Simulation summary

[r2SCAN meta-GGA] Mg2InPN4 (Pmn21), at 600 K: median MFP of heat-carrying phonons = 140 nm, median group speed of heat-conducting phonon modes = 3.9 km/s, median τ of heat-carrying phonons = 28 ps
[r2SCAN + spin-orbit coupling] MgZnS2 (R3m), p-type conduction: thermoelectric power (TEP) at room temperature with doping of 1e+18 per cubic centimetre = 607 μV/K, thermoelectric power (TEP) at room temperature with doping of 1e+19 per cubic centimetre = 410 μV/K, thermoelectric power (TEP) at room temperature with doping of 1e+20 per cubic centimetre = 227 μV/K, thermoelectric power (TEP) at room temperature with doping of 1e+21 per cubic centimetre = 91 μV/K